Computed values

Q: What does HSE06 give for ordered In0.5Al0.5S (I4/mcm, No. 140)?
A: The volume is 23 Å³/atom.

Task: estimate the r²SCAN result for Tl2SiO5 (C2/c, No. 15).
Answer: ε∞ (r2SCAN) 4.78